DFT results

Crystal; Symmetry; Case; Method; Result
α-lead(IV) oxide(100) surface; -; 5.1 Å slab; DFT (PBE); E_vac − E_VBM 7.56 eV
Ir2P (diiridium phosphide); Fm-3m; neutral native P interstitial, P-rich environment, 24 atoms per supercell; DFT (PBE); E_f 1.89 eV
La2Si3N4O3; P-421m; -; DFT (PBEsol); theoretical minimum direct energy gap 3.308 eV
KTaO3; Pm-3m; neutral Ta vacancy, 35-atom cell, from the pure elements; DFT (PBE); E_f 17.78 eV